DFT results

Compound, Symmetry, Theory, Remark, Result
triclinic C₂₆H₂₄CoN₂O₁₂, P1̄, r²SCAN+rVV10, -, shear modulus 8.2 GPa; elastic modulus (E) 21.9 GPa; negative ratio of transverse to axial strain 0.33; crystallographic density Dx 1.65 g/cm3; bulk modulus 17.6 GPa; AU 4.8
Ca8In2Bi, C2/m, r2SCAN, -, E_form -0.48 eV/atom
Cu3GeO4, Pmn21, r²SCAN+U, -, ⟨V_Bader⟩(Cu) 11.7 Å^3; ⟨V_Bader⟩(Ge) 7.8 Å^3; ⟨V_Bader⟩(O) 12.4 Å^3
orthorhombic MgCu₃Au₄, Pmma, r2SCAN, -, 3d orbital population per Cu atom (occupied states) 9.8; occupied Cu 3d band center relative to the Fermi level -2.49 eV; 5d orbital population per Au atom (occupied states) 9.8; occupied Au 5d band center relative to the Fermi level -4.92 eV
monoclinic RhIr₂Ga₈, C2/m, r2SCAN, -, CIELAB lightness L* 76; CIELAB red-green coordinate a* 1; b* value 1; C* value in CIELAB color space 1
Ba2Au6GaAl, C2/m, r2SCAN, -, Drude plasma frequency 3.80 eV; rms band velocity at the Fermi level 6.35 ×10⁵ m/s; resistivity–mean free path product (ρλ) 22.6 ×10⁻¹⁶ Ω m²; plasma frequency along the direction where it is lowest 3.55 eV; largest intraband plasma frequency 4.01 eV; figure of merit ρλ along the optimal transport axis 20.5 ×10⁻¹⁶ Ω m²
HfGa4Al, P21/m, r2SCAN, -, N(EF) including spin-orbit coupling 0.30 per eV per atom
orthorhombic Fe₂PdAl₂B₂, Cmmm, r2SCAN, -, bulk modulus B0 200 GPa
orthorhombic Zr₆RhS₂, Pnnm, r2SCAN, -, ⟨V_Bader⟩(Zr) 17.9 Å^3; ⟨V_Bader⟩(Rh) 25.6 Å^3; ⟨V_Bader⟩(S) 21.1 Å^3
monoclinic Gd(NO₃)(OH)₂, P2₁, r²SCAN+rVV10, -, mean Bader charge on gadolinium atoms 2.25 e; mean Bader charge on nitrogen atoms 0.91 e; mean Bader charge on hydrogen atoms 0.60 e; mean Bader charge on oxygen atoms -0.87 e
rhombohedral Fr₃Be₂F₈, R3̄m, HSE06, -, calculated band gap in one spin channel 9.08 eV
ZrAu2Zn8, Immm, r2SCAN, -, atomic volume 16.1 Å^3/atom
Hf4SeS, P-6m2, r2SCAN, "metallic, and in good metals electrons carry most of the heat", "electron thermal conductivity ke at 300 K (WF law) 11 W/(m·K); Pugh's ductility index (B/G) 1.68; longitudinal sound velocity 4.56 km s⁻¹; shear wave velocity 2.63 km s⁻¹; mean sound speed 2.92 km s⁻¹; Debye temperature TD 319 K; κL,min 0.74 W/(m·K)"
rhombohedral Co₂IrPd, R3̄m, r2SCAN, -, calculated band gap Eg 0.00 eV
tetragonal Mg₂Ir₅GeB₂, P4/mbm, r2SCAN, -, ρλ along the worst axis 39.7 ×10⁻¹⁶ Ω m²
tetragonal TiCu₂, I4/mmm, r2SCAN, -, size of the Cu NMR quadrupolar coupling CQ 5.13 MHz; highest pure quadrupole resonance frequency of copper 2.56 MHz
Zr5Si2Se2, Cmce, r2SCAN, -, ⟨V_Bader⟩(Zr) 15.6 Å^3; ⟨V_Bader⟩(Si) 21.4 Å^3; ⟨V_Bader⟩(Se) 25.6 Å^3
tetragonal Sr₂CaAg₃Sn₄, P4̄m2, r2SCAN, -, spectral extent of optical hyperbolicity 0.35 eV; interband ε2 averaged over 800–2500 nm 21
CsAgZnI4, P21/m, r²SCAN+rVV10, -, energy above the ground-state hull 27 meV atom⁻¹; E_coh per atom 2.51 eV/atom; crystallographic density Dx 4.95 g/cm3; SOC-corrected formation energy -0.860 eV/atom
hollandite KIr₄O₈, C2/m, r2SCAN, -, maximum integrated spin magnetization within an atomic sphere 0.31 μB
orthorhombic TiNb₂Ir, Ama2, r2SCAN, -, titanium 3d density of states at the Fermi energy per eV per titanium atom 0.76; niobium 4d density of states at the Fermi energy per eV per niobium atom 0.67; iridium 5d density of states at the Fermi energy per eV per iridium atom 0.36
hexagonal Y₃IrPdAgIn₃, P6̄, r2SCAN, -, reflectivity (450 nm) 47 %; reflectivity (550 nm) 52 %; reflectivity (633 nm) 55 %; reflectivity (650 nm) 55 %
K5AtCl4, R-3m, r²SCAN+SOC, -, energy separation of the spin-split valence bands 0.00 meV; valence-band spin-splitting coefficient α 0.00 eV Å; conduction-electron spin splitting 0.00 meV; conduction-band spin-splitting constant α 0.00 eV Å
tetragonal Fr₂MoF₅, P4/mmm, r²SCAN+U, -, E_form -2.93 eV/atom